## La4Cu5Sb8 in #99
DFT-r2SCAN results
crystallographic density D_x: 7.45 g/cm3
energy relative to competing phases: 25 meV/atom
cohesive energy E_c: 4.03 eV/atom
electronic density of states at the Fermi level N(E_F): 0.20 per eV per atom

## TbCrO4 in #141
DFT-HSE06 results
remark: without LO-TO splitting
top zone-centre optical mode: 924 cm⁻¹